* rhombohedral LiO₃Br (R3m): DFT-PBE CBM effective mass 1.98 m₀
* O3-NaRhO2 (R-3m), +3% biaxial strain in the (11-20) plane: DFT-PBEsol bulk elastic modulus 107 GPa
* cubic AuCuAl (F-43m): SevenNet-0 (machine-learned potential) cell volume per atom 17.3 A^3/atom
* rhombohedral AlTaC₂ (R-3m): PET-MAD-S 1.6 (machine-learned potential) cell volume per atom 10.4 A^3/atom
* HfSiC2 (P3m1): DFT-PBE orientationally averaged effective hole mass (harmonic average) 0.891 m₀
* tetragonal TiAg₃ (P4/mmm): EAM (force field) softest optical mode frequency at q = 0 (negative if unstable) 76.92 cm^-1
* trigonal TaMoCAs (P3m1): SevenNet-l3i5 (machine-learned potential) Voigt–Reuss–Hill shear modulus 76.25 GPa, Hill Young's modulus EH 202.4 GPa, single-crystal elastic constant C11 289.1 GPa, single-crystal elastic constant C12 149.6 GPa, single-crystal elastic constant C13 137.0 GPa, single-crystal elastic constant C33 334.7 GPa
* tetragonal ordered Zr₀.₅Ti₀.₅N (P4/mmm), (1,1) superlattice: DFT-r2SCAN electronic density of states near the Fermi level (within about 0.4 eV) 0.416 states/eV per atom, free-carrier plasma energy averaged over all directions 7.758 eV, in-plane Drude plasma frequency 7.754 eV, ωp ∥ c 7.766 eV, ρ0λ averaged over transport directions 6.412 10⁻¹⁶ Ω m², in-plane ρλ product 6.443 10⁻¹⁶ Ω m²
* zinc blende BAs, +0.8% equibiaxial strain in (111): PET-OMat-S (machine-learned potential) strain-induced change in total energy 1.755 meV/atom, mean in-plane stress σ∥ (positive = tensile) 2.542 GPa
* CuAu-ordered GaP₀.₅As₀.₅: DFT-PBEsol bulk elastic modulus 77 GPa
* defect chalcopyrite CdAl2S4 (I-4): DFT-PBE (remark: doubtful) orientationally averaged effective hole mass (harmonic average) 2.092 m₀
* rhombohedral MoGeC₂ (R3m): DFT-r2SCAN cell volume per atom 12.5 A^3/atom